Calculated properties

[r2SCAN+rVV10] yttrium(III) selenide (Fddd): phonon thermal conductivity κph in the direction where it is highest, from the Boltzmann equation with r2SCAN at 300 K = 3.72 W/m-K
[r2SCAN+U] CoSn(BO3)2 (R-3): ρ_calc = 5.08 g/cm^3, energy above the convex hull of competing phases = -5 meV/atom
[r2SCAN+rVV10] anti-Th3P4-type Y4Sb3: net magnetic moment μ = 0.37 Bohr magnetons per atom
[r2SCAN meta-GGA] yttrium nickel germanide YNi5Ge3 (Pnma): ρ_calc = 8.10 g/cm^3, energy above the convex hull of competing phases = -14 meV/atom, cohesive energy = 4.86 eV per atom, density of states at the Fermi energy = 0.45 per eV per atom
[r2SCAN+rVV10] (102)-oriented tetraarsenic tetrasulfide surface (C2/c): surface energy σ = 0.19 J/m^2
[strained cells' levels (r2SCAN, without spin-orbit coupling)] PbGeO3 (R-3): hole deformation potential = 1.0 eV
[BSE on r2SCAN] zavaritskite (BiOF) (P4/nmm): oxygen K-edge XANES linear dichroic signal = 2.75 Mb, energy of the first O K-edge peak below the conduction band minimum (BSE) = 0.1 eV
[HSE06 hybrid DFT] ordered ZnTe0.5S0.5 (Cm): calculated minimum direct band gap = 2.15 eV
[r2SCAN meta-GGA] ruthenium iridium oxide Ru3IrO8 (Immm): bandwidth of hyperbolic dispersion = 0.00 eV, chroma C* = 27, color coordinate L* = 61, a* value = 22, CIE 1976 colour parameter b* = 16, minimum plasma energy over polarizations = 2.43 eV
[r2SCAN meta-GGA] (110)-oriented zincblende zinc sulfide surface: surface energy σ = 0.55 J/m^2
[HSE06 with independent particles, at long wavelengths] YPdF6 (P-1), wavelength: 193: long-wavelength refractive index (HSE06-IPA) = 1.61, long-wavelength birefringence in the independent-particle approximation with HSE06 bands = 0.057
[r2SCAN meta-GGA] terbium cobalt boride TbCoB (P4/nmm) (remark: 4f moments left out): net magnetic moment μ = 0.00 Bohr magnetons per atom
[HSE06 hybrid DFT] dysprosium indate (P6_3cm), temperature: 300: largest eigenvalue of the κl tensor at 300 K (HSE06 + BTE) = 11.77 W/m-K, isotropic average of κl at 300 K in the absence of isotopic disorder (HSE06 Boltzmann transport calculation) = 11.00 W/m-K, 4-phonon scattering normalised by total scattering for heat-transporting modes at 300 K (phonon Boltzmann equation, HSE06 hybrid DFT) = 3.7 %, phonon MFP at 50% of cumulative κL at 300 K from the HSE06 Boltzmann transport equation = 117.1 nm, phonon thermal conductivity along a at 300 K from the BTE with HSE06 force constants = 10.37 W/m-K, κL along b at 300 K (BTE, HSE06) = 10.37 W/m-K
[r2SCAN meta-GGA] kesterite Ag2FeSnS4: rigidity modulus = 16 GPa, Young's modulus = 44 GPa
[r2SCAN, from the optical spectrum] Pd5Te2 (C2/m): free-carrier plasma energy = 4.10 eV
[r2SCAN meta-GGA] iron indium silicide Fe8In2Si (C2/m), (112) face: surface energy σ = 1.66 J/m^2
[r2SCAN+rVV10] monoclinic cobalt diantimonide (P2_1/c): bulk modulus K = 112 GPa
[r2SCAN+rVV10] Sc5Si2Sb2 (Cmce): principal component of the electric field gradient at the antimony nucleus = -3.17 10²¹ V/m², EFG asymmetry parameter η at Sb = 0.80, highest nuclear quadrupole resonance frequency of ¹²¹Sb = 11.4 MHz
[Boltzmann equation in r2SCAN+U] sodium molybdenum oxide Na3MoO4 (Pmn2_1) (remark: without scattering by spins): ratio of κph along the most conductive direction to that along the least conductive (300 K, Boltzmann equation, r²SCAN+U) = 1.45, r2SCAN+U BTE phonon thermal conductivity κph in the direction of poorest heat conduction at 300 K = 2.64 W/m-K, isotropically averaged lattice contribution to the thermal conductivity at 300 K (DFT+U, r2SCAN functional) = 3.40 W/m-K
[r2SCAN meta-GGA] Er3Cu4Ge4 (Immm): minimum Grüneisen parameter of zone-center modes above 50 cm⁻¹ = 1.27, Grüneisen parameter γ of the highest Γ-point mode = 1.54, slope of wavenumber versus pressure for the highest mode at the Brillouin zone centre = 3.31 cm⁻¹ per GPa, highest Γ-point phonon frequency without LO–TO splitting = 240 cm-1, pressure derivative of the highest Raman-active phonon frequency = 3.31 cm⁻¹ per GPa, bulk modulus B under hydrostatic conditions = 111 GPa
[a learned potential, harmonic, on a structure that the potential relaxed and DFT didn't] Hf3GeC (Cmcm): lowest zone-center optical phonon frequency (MLIP, imaginary shown as negative) = 92 cm-1, ω_max(Γ) (MLIP, no LO-TO splitting) = 639 cm-1, phonon ω_min over cell-doubling q (ML potential, < 0 if imaginary) = 54 cm-1, frequency of the most unstable phonon mode with a machine-learned interatomic potential (negative, or 0 if all modes are stable) = 0 cm-1, maximum phonon frequency (machine-learning potential) = 639 cm-1, MLIP-predicted mean phonon wavenumber = 229 cm-1
[Boltzmann equation in r2SCAN] BaSrGdBiO6 (P-1) (remark: without scattering by spins): lattice thermal conductivity anisotropy ratio κ_max/κ_min at 300 K (BTE, r2SCAN) = 1.16, κ_lat along the lowest-conductivity axis (T = 300 K, r²SCAN) = 1.85 W/m-K, lattice thermal conductivity (κxx + κyy + κzz)/3 at 300 K (r2SCAN, BTE) = 1.99 W/m-K
[isotropic Eliashberg theory in r2SCAN] Sc2SeS (R-3m), spin-orbit: if heavy: Tc (isotropic Migdal–Eliashberg) = 1.2 K
[perturbation theory (r2SCAN)] ordered ZnTe0.8S0.2 (Imm2): high-frequency dielectric constant ε∞ used in the AMSET calculation = 7.5
[r2SCAN meta-GGA] Cs2Mg3SnP4 (Ibam): rigidity modulus = 18 GPa, Young's modulus = 45 GPa
[r2SCAN meta-GGA] Sr5Ga3 intermetallic (I4/mcm): atomic volume = 35.4 Å³ per atom
[r2SCAN meta-GGA] ZrCuCd2 intermetallic (I4/mmm): E_form = -0.15 eV per atom
[HSE06, with r2SCAN's spin-orbit correction] ordered Cs0.75K0.25S (Immm): calculated band gap energy Eg of the photodiode material = 2.42 eV
[r2SCAN+U] Li4Ni3Ti3Nb2O16 (P1): calculated minimum direct band gap = 2.90 eV
[HSE06 hybrid DFT] lithium magnesium oxide Li2MgO2 (P-3m1): atomic volume = 8.4 Å³ per atom
[an index that was given by hand] Sc3Pd5 intermetallic (Cmcm), gap: HSE06 (remark: with an index that was given by hand): reticle-induced offset in best focus between two pitches = 9.7 nm, film thickness required to reach an optical density of 3 at 193 nm = 71 nm, image contrast of the mask's dense lines = 95.0 %, film refractive index at 193 nm = 1.28, k (film, λ = 193 nm) = 1.56
[r2SCAN meta-GGA] V6Mo5Ir (Immm): atomic volume = 14.2 Å³ per atom